First-principles data

Calculations on SiH2I on Co/Si-terminated CoSi(100) with 1.3 iPr-amd nm⁻² preadsorbed (1.56 nm² cell, iPr-amd: N,N'-diisopropylacetamidinate) with r2SCAN+rVV10//rev-vdW-DF2 (remark: the same calculation in rev-vdW-DF2 missed its lab check on clean surfaces; the slab's lower magnetic state isn't used; the clean surface's cell may differ in width) yield a change in adsorption energy relative to the clean surface (positive = weaker binding) of -0.12 eV.

Calculations on hexagonal TiSi2 (titanium disilicide) [P6222] (C40 crystal, shear plane (11-21), shear direction [-12-1-3], cell otherwise free to relax) with r²SCAN yield a minimum eigenvalue of the acoustic tensor at 24.5% shear strain of 8.7 GPa.

Calculations on the product complex of the gas-phase ligand exchange TaH(CH3)3Cl + AlH3 → TaH2(CH3)3 + AlH2Cl (singlet) with r2SCAN-D4//ωB97X-D3(BJ) (remark: not checked against measurements) yield a relative enthalpy at 298 K (vs. separated reactants) of -178.9 kJ/mol.

With RPBE, we obtain for the •Ga≡N3 defect near the Al2SiO5/GaN(0001) interface (0.9 Å into the GaN from interface 1, the Ga face, (0001), of GaN against Al2SiO5, total charge 0, reaction: Ga-H → bare Ga + H on a nearby anion) (remark: one path at one site in one model; not checked against measurements) a forward barrier height of 1.90 eV.

Calculations on the protonolysis reaction Ta(OH)Br4(g) + H2O(g) → Ta(OH)2Br3(g) + HBr(g) with ωB97M-V//ωB97X-D3(BJ) yield a κ_Eckart (highest TS, 100 °C) of 1.2, a κ_Eckart (highest TS, 200 °C) of 1.1, a κ_Eckart (highest TS, 300 °C) of 1.1 and a κ_Eckart (highest TS, 400 °C) of 1.1.

Calculations on gaseous Mn(OH)(acac)⁺ (cation of: (acetylacetonato)(hydroxo)manganese) with ωB97M-V//ωB97X-D3(BJ) yield a ground-state spin multiplicity (2S + 1) of 5.

Calculations on intact adsorbed H2S on AlN(0001) with a 3:4 ratio of adsorbed F to top-layer Al (areal coverage of 1.00 per square nanometer) with r2SCAN on r2SCAN+rVV10 geometries (remark: the slab has an unscreened polarization field; a bond of the surface opens) yield a change in the vacuum energy level from the adsorbate-free to the adsorbate-covered surface of 0.44 eV.

Calculations on the reaction Zr-O + NH3 → Zr-NH2 + H-O of one molecule with one Zr-O bond in non-crystalline ZrSiO4 (local geometry of one site selected for a low transition state: Zr–O 1.98 Å, Zr–O–Zr 103°, 6 O nearest neighbours at the attacked Zr, 2 Zr at the leaving O) with PBE0-D3(BJ) on r2SCAN+rVV10 geometries (remark: not checked against measurements; a learned potential made the glass; other bonds change too; the search is unsure in glasses with a metal) yield an insertion energy of the intact molecule from the gas phase to a site beside the bond in the empty glass of -1.24 eV.

Calculations on hexagonal MoS2 (molybdenum disulfide) [P63/mmc] (2H structure, (0001)[2-1-10] shear strain applied, other strain components free to relax) with optB88-vdW yield a shear component of the Cauchy stress at an imposed shear strain of 1.4% of 0.18 GPa, a shear component of the Cauchy stress at an imposed shear strain of 3.5% of 0.42 GPa, a shear component of the Cauchy stress at an imposed shear strain of 5.2% of 0.52 GPa, a shear component of the Cauchy stress at an imposed shear strain of 6.1% of 0.54 GPa, a shear component of the Cauchy stress at an imposed shear strain of 7% of 0.55 GPa and a shear component of the Cauchy stress at an imposed shear strain of 7.9% of 0.54 GPa.

With r2SCAN ΔSCF on r2SCAN+rVV10 geometries, we obtain for a Cl atom (bonded to Si, and to Si of the surface) of intact adsorbed Si2Cl6 on p(2×2) asymmetric-dimer phase of clean Si0.5Ge0.5(100) (areal coverage of 0.82 per square nanometer) (remark: not checked against measurements; one random arrangement of the alloy; at best metastable, as a reacted form is lower) a Cl 2p3/2 core-level shift (CLS) from the line of Cl bound to Si in gas-phase Si2Cl6 of -1.74 eV, a Cl 2p3/2 CLS in the initial-state approximation, relative to Cl bonded to Si in isolated Si2Cl6 molecules of 0.63 eV and a final-state relaxation contribution to the Cl 2p3/2 chemical shift from chlorine bonded to silicon in the free Si2Cl6 molecule of -2.37 eV.

Calculations on an O vacancy near the interface of amorphous Al2O3 on single-layer MoS2 (2.6 Å into the amorphous Al2O3 from interface 2, total charge +1, reaction: H in the O vacancy → the vacancy + H on a nearby anion) with HSE06+D3(BJ) (remark: one path at one site in one model; not checked against measurements) yield a forward barrier height of 2.00 eV, an Ea,rev of 0.68 eV and a reaction energy, ΔE of 1.32 eV.

Calculations on an extra Co atom in amorphous Al2SiO5 (mean over cells' lowest sites) with r²SCAN (remark: not checked against measurements; a learned potential made the glass) yield a (+2/+1) CTL above the VBM of 2.32 eV and a (+1/-1) CTL above the VBM of 3.40 eV.

With RPBE on rescaled r2SCAN geometries, we obtain for argon trapped by the molybdenum vacancy in orthorhombic MoN (molybdenum mononitride) [Pnma] (remark: not checked against measurements; the small cell strains the interstitial, raising its energy) a log₁₀ cv for 50% Ar trapping at 100 °C (cv in vacancies per host atom) of -69.2, a log₁₀ cv for 50% Ar trapping at 400 °C (cv in vacancies per host atom) of -38.3 and a log₁₀ cv for 50% Ar trapping at 800 °C (cv in vacancies per host atom) of -24.0.

With HSE, we obtain for a Pd substitutional on Hf (Pd_Hf) in monoclinic hafnium oxide (charge +1, spin 1/2, about C1 symmetry, nucleus: O with 1 Pd at 1.97 Å and 3 Hf at 2.16 to 2.30 Å, 3.97 Å from the atom with the most spin) a p-projected spin magnetization within the atom's PAW sphere of -0.009 electrons.

Calculations on diffusion of the interstitial Cu in bulk rock-salt ZrN with RPBE (remark: not checked against measurements) yield an activation energy for migration of 0.70 eV.

With r2SCAN-D4/SMD//B3LYP-D4, we obtain for the Si-C bond scission of SiF3-CH2OH by water in aqueous solution (cluster model of an as-made or plasma-exposed low-k film) (+3 explicit H2O, pure H2O, associative) (remark: this method missed its lab check; the change with temperature is unreliable) a common logarithm of the transition-state theory (TST) rate per bond per second in pure water at 80 °C of -4.7 and a common logarithm of the transition-state theory (TST) rate per bond per second in pure water at 160 °C of -3.0.

With RPBE//rev-vdW-DF2, we obtain for SiH2(CH3)2(ads) on W(110) (remark: the same calculation in rev-vdW-DF2 missed its lab check on binding energies) a harmonic ΔG_ads at 200 °C, 10 Pa of -0.16 eV, a harmonic ΔG_ads at 300 °C, 10 Pa of 0.10 eV and a harmonic ΔG_ads at 400 °C, 10 Pa of 0.36 eV.

With r2SCAN on r2SCAN+rVV10 geometries, we obtain for one H2O molecule in non-crystalline In2O3 (remark: not checked against measurements; a learned potential made the glass; for the intact gas, which may also react with the glass; in some cells the energy may include a settling of the glass, or a lower site may be missing) an incorporation energy at the lowest-energy site (relative to the isolated gas species, negative if bound, median of 5 supercells) of 0.13 eV.

With DD-PBE0 on HSE06 geometries, we obtain for interstitial Ti (Ti_i) in Ge (germanium) (at the measured lattice, charge +1, spin 3/2, about Td symmetry, nucleus: Ge with 4 Ge at 2.45 Å, 6.33 Å from the atom with the most spin, mean of 24 alike) a site spin magnetisation (Voronoi-cell integration) of 0.005 electrons.

Calculations on the reaction AsH3(g) → AsH2* + H* (dissociative adsorption; AsH2 goes to the Ga atom and H to the As atom) at two bonded surface atoms (bare Ga and bare As) on adsorbate-free GaAs(110) at an in-plane lattice strain of −1.5% (1.31 nm² surface cell) with HSE06-D3(BJ)//r2SCAN+rVV10 (remark: not checked against measurements) yield an adsorption energy before reaction (negative if bound) of -0.83 eV, a reaction energy from separated reactants to product of -0.32 eV and an energy of the product at the best site found, relative to the separated reactants of -0.91 eV.

With r²SCAN, we obtain for an O atom (bonded to 2 In and 2 Zn; 3.05 Å from the defect) at interstitial H (charge -1; as a hydroxyl; nearest metals Zn at 2.4 Å, Zn at 2.5 Å, In at 2.9 Å, Zn at 3.0 Å and In at 3.1 Å) in indium zinc oxide (amorphous, 1 In per 2 Zn) (remark: such values missed their lab check; a learned potential made the glass; it may ionize in a larger cell; metals trap two of the electrons, and in HSE06 such forms are almost never as stable as charge +1; includes a lasting rearrangement of the glass) a NQCC C_Q for ¹⁷O of -2.66 MHz and an EFG asymmetry parameter η of 0.59.

Calculations on gaseous Nb(O)HEt2 (name: diethylhydridooxoniobium) with ωB97X-D3(BJ) yield a vibrational zero-point energy of 3.783 eV.

Calculations on the Ge-C pair (Ge_Si–C_Si) in α-quartz silica [P3221] (spin state with total moment 1 μB for defect charge -1 and 0 μB for defect charge -2) with DD-r2SCAN + one-dimensional multiphonon theory with HSE06 coupling (remark: one charge is never the lowest (negative U); the same atoms are lower as another defect; the repulsion is overstated; such values missed their lab check badly, and real capture can be far faster) yield an electron-capture cross section of the -1 charge state at 300 K, direct multiphonon process of 1.7e-18 cm².

Calculations on the Te-Te pair (Te_Si–Te_Si) in Si (silicon) (spin state with total moment 1 μB for defect charge +1 and 0 μB for defect charge 0) with r²SCAN (remark: depends on the cell's size; such values missed their lab check) yield an emission FWHM at 0 K for electron capture in charge state +1 of 0.03 eV and an emission bandwidth at 0 K for hole capture by a center of charge 0 of 0.03 eV.